low-cristobalite SiO₂(101) (single-silanol coverage: 4.9 nm⁻²), band of the symmetric N-C stretch of CH3 bonded to N (3 modes per cell) at the reacting site after the step O-SiMe3* + Sn(NMe2)4 → O-Sn(NMe2)3* + SiMe3(NMe2) (earlier: SiMe3(NMe2) binds at O-H and loses NMe2 as HNMe2), 1.6 nm² cell / r2SCAN+rVV10 (remark: such values missed their lab check in r2SCAN+rVV10; the product may have lower forms) / intensity-weighted ⟨ν̃_harm⟩ 939 cm-1 / harmonic vibrational frequency upon H-to-D isotopic substitution 801 cm-1
theta-aluminium oxide, nearest-neighbor v_Al–Hᵢ pair, charge -1, Cs symmetry, local vibrational mode: the only one, mainly a stretch of O-H / RPBE at r2SCAN's lattice / harmonic vibrational wavenumber 3556 cm-1
pristine Ir(111), band of the rock of CH3 bonded to Al and Ir (the higher in wavenumber of 2 such; one mode per cell) at the reacting site before the step Cl* + AlMe2* → AlMe2Cl (earlier: AlMe2Cl monomer dissociates at its bond to Cl), 1.0 nm² cell / r2SCAN+rVV10 (remark: such values missed their lab check in r2SCAN+rVV10) / ω_harm 784 cm-1 / harmonic vibrational frequency upon H-to-D isotopic substitution 592 cm-1
bare Ru(0001), band of the C-H stretch of CH bonded to two C and Ru (4 modes per cell) at the reacting site after the step C5H5* → C5H4* + H* (earlier: Cp is adsorbed alone), 1.0 nm² cell / DFT-PBEsol (remark: such values missed their lab check in r2SCAN+rVV10; the product may have lower forms) / intensity-weighted ⟨ν̃_harm⟩ 3087 cm-1
hydroxylated (-111) surface of monoclinic HfO₂ with 2.3 terminal OH/nm² and 2.3 bridging OH/nm², band of the bend of OH bonded to two Hf (the higher in wavenumber of 2 such; 3 modes per cell) at the reacting site before the step O-H* + TiCl4 → O-TiCl3* + HCl, 1.3 nm² cell / rev-vdW-DF2 (remark: such values missed their lab check in r2SCAN+rVV10) / intensity-weighted ⟨ν̃_harm⟩ 1073 cm-1
otherwise clean Si(001)-2×1, with its top layer of Ge, band of the bend of SiH bonded to two Ge and Si (one mode per cell) at the reacting site after the step SiH2* → SiH* + H* (bridging neighbouring atoms of two dimers in one row (Ge and Ge)), 2.4 nm² cell / r2SCAN+rVV10 (remark: the product may have lower forms) / ω_harm 611 cm-1 / harmonic vibrational frequency upon H-to-D isotopic substitution 456 cm-1
amorphous InGaZnO₄ with a surface OH density of 6.9 nm⁻², band of the bend of OH bonded to Ga (the lower in wavenumber of 2 such; one mode per cell) at the reacting site before the step O-ZrCl3* + H2O → O-ZrCl2(OH)* + HCl (earlier: ZrCl4 binds at O-H and loses Cl as HCl), 1.2 nm² cell / r2SCAN+rVV10 (remark: such values missed their lab check in r2SCAN+rVV10; one small patch, and a learned potential made the glass; other bonds also changed, which the equation doesn't show) / ω_harm 843 cm-1
bare Mo(110), band of the Mo-C stretch of CH bonded to two C and Mo (mixed with the symmetric Mo-C stretch of CH bonded to two C and two Mo; one mode per cell) at the reacting site after the step C5H5* → C5H4* + H* (earlier: Cp is adsorbed alone), 1.1 nm² cell / r2SCAN+rVV10 (remark: such values missed their lab check in r2SCAN+rVV10; the product may have lower forms) / ω_harm 341 cm-1 / harmonic vibrational frequency upon H-to-D isotopic substitution 327 cm-1
2H-aluminium nitride, nearest-neighbor B_Al–Sc_Al pair, charge +1, Cs symmetry, local vibrational mode: the highest of 2, mainly a stretch of N-B / RPBE at r2SCAN's lattice / harmonic vibrational wavenumber 1042 cm-1
baddeleyite (zirconium oxide), nearest-neighbor C_O–Ca_Zr pair, charge +4, at a 3-fold site of O, C1 symmetry, local vibrational mode: the highest of 4 / HSE06 at r2SCAN's lattice (remark: its lab check passed, but had no case like this) / harmonic vibrational wavenumber 1590 cm-1
wurtzite gallium(III) nitride, nearest-neighbor As_N–P_N pair, charge +1, C1 symmetry, local vibrational mode: the 3rd highest of 3, mainly a stretch of Ga-P, in a phonon gap / HSE06 at r2SCAN's lattice (remark: its lab check passed, but had no case like this) / harmonic vibrational wavenumber 391 cm-1
zinc-blende gallium(III) arsenide in F-43m, nearest-neighbor B_Ga–v_As pair, charge +3, C3v symmetry, local vibrational mode: the 2nd highest of 2 / DFT-r2SCAN / harmonic vibrational wavenumber 378 cm-1 / harmonic mode frequency ω (64-site supercell, Brillouin zone sampled at one point) 379 cm-1 / harmonic LVM frequency for ¹⁰B instead of ¹¹B at the defect B site 395 cm-1
pristine Co(0001), band of the Co-C stretch of CH bonded to two C and Co (mixed with the motion of the slab's own bonds; one mode per cell) at the reacting site after the step aniline → NHPh* + H* (aniline dissociates at a bond to H), 0.8 nm² cell / DFT-PBEsol (remark: such values missed their lab check in r2SCAN+rVV10; the product may have lower forms) / ω_harm 324 cm-1
Si0.5Ge0.5(100)-(2×1), with one H on each dimer atom, band of the antisymmetric C-H stretch of CH3 bonded to C (6 modes per cell) at the reacting site after the step Si-H* + Hf(NEtMe)4 → Si-Hf(NEtMe)3* + HNEtMe, 1.2 nm² cell / rev-vdW-DF2 (remark: one random arrangement of the alloy; the product may have lower forms) / intensity-weighted ⟨ν̃_harm⟩ 3010 cm-1
bixbyite indium sesquioxide, nearest-neighbor N_O–Si_In pair, charge +4, C1 symmetry, local vibrational mode: the highest of 6 found about its light atoms, shared by the defect's Si and N / PBEsol at r2SCAN's lattice (remark: its lab check passed, but had no case like this; the defect has a further local mode, which wasn't calculated) / harmonic vibrational wavenumber 982 cm-1
(110) face of zinc-blende ZnS covered with one H₂S per outermost zinc atom, with one in three molecules dissociated into SH and H, band of the wag of SH2 bonded to Zn (the lower in wavenumber of 2 such; one mode per cell) at the reacting site before the step S-H* + MoO2Cl2 → S-MoO2Cl* + HCl, 1.2 nm² cell / r2SCAN+rVV10 / ω_harm 523 cm-1 / harmonic vibrational frequency upon H-to-D isotopic substitution 380 cm-1
zinc-blende GaP in F-43m, N on P's site next to interstitial H, charge +1, C3v symmetry, local vibrational mode: the highest of 4, mainly a stretch of N-H / HSE06 at r2SCAN's lattice / harmonic mode frequency ω (64-site supercell, Brillouin zone sampled at one point) 3424 cm-1
4H-SiC in P63mc, B on Si's site next to P on Si's site, 4H polytype, charge 0, Cs symmetry, local vibrational mode: the 3rd highest of 3 found about its light atoms, in a phonon gap / RPBE at r2SCAN's lattice (remark: its lab check passed, but had no case like this; the defect has a further local mode, which wasn't calculated) / harmonic vibrational wavenumber 700 cm-1
(10-10) face of beta-Si₃N₄ carrying 4.5 NH₂ sites and 4.5 NH sites per nm², band of the C-H stretch of CH3 bonded to N (the higher in wavenumber of 2 such; one mode per cell) at the reacting site after the step N-H* + Hf(NMe2)4 → N-Hf(NMe2)3* + HNMe2, 1.3 nm² cell / r2SCAN+rVV10 (remark: such values missed their lab check in r2SCAN+rVV10; the product may have lower forms) / ω_harm 3068 cm-1 / 0→1 transition wavenumber (Morse oscillator estimate) 2939 cm-1 / harmonic vibrational frequency upon H-to-D isotopic substitution 2265 cm-1
cubic yttrium(III) oxide, nearest-neighbor Ge_Y–N_O pair, charge +1, C1 symmetry, local vibrational mode: the 3rd highest of 4 / HSE06 at r2SCAN's lattice (remark: its lab check passed, but had no case like this; may lie within the host's longitudinal optical band) / harmonic vibrational wavenumber 639 cm-1
wurtzite zinc(II) oxide in P6₃mc, nearest-neighbor Cu_Zn–Liᵢ pair, charge 0, Cs symmetry, local vibrational mode: the 2nd highest of 7 / RPBE at r2SCAN's lattice (remark: its lab check passed, but had no case like this) / harmonic vibrational wavenumber 670 cm-1
bare W(110), band of the antisymmetric Mo-C stretch of C bonded to Mo and O (mixed with the skeletal bend at C bonded to Mo and O; 2 modes per cell) at the reacting site after the step Mo(CO)6 → Mo(CO)5* + CO*, 1.1 nm² cell / r2SCAN+rVV10 (remark: such values missed their lab check in r2SCAN+rVV10; the product may have lower forms) / intensity-weighted ⟨ν̃_harm⟩ 393 cm-1